crystal; system; functional; forming H–N bond length [angstrom]; Mayer bond order of the developing hydrogen–nitrogen bond
transition state for the gas-phase protolysis reaction SiH3N(CH3)2 + CH3C(O)OH → SiH3OC(CH3)(O) + HN(CH3)2; singlet PES; ωB97X-D3(BJ); 1.25; 0.50